formula	symmetry	theory	remark	energy of mixing from TiSi3O8 and TiSn3O8 in the P3m1 structure [meV/atom]
TiSnSi2O8	P3m1	optB88-vdW	doubtful: it includes the strain energy of another functional's geometry	15.36
TiSn2SiO8	P3m1	MS2	doubtful: it includes the strain energy of another functional's geometry	13.42